Computed values

When a surface Hf atom (bonded to 4 F and 4 O; 2.2 Å below the adsorbate-free surface's top heavy atom) beside intact adsorbed SiH2(NHtBu)2 on fluorinated (-111) face of monoclinic-phase HfO2 carrying 18.3 fluorine atoms per square nanometer (coverage 0.76 per nm²) is calculated with r²SCAN ΔSCF on r²SCAN+rVV10 geometries (remark: its lab check passed, but had no case like this; the surface is metastable, as it has a lower form; a bond of the surface opens; less sure for a transition metal in a compound), the initial-state part of the Hf 4f7/2 shift (relative to the substrate's own line) is 0.67 eV.